formula & symmetry & theory & E_f [eV per atom] \\
\hline
PdAgGa2 & P2_1 & DFT (r2SCAN) & -0.29 \\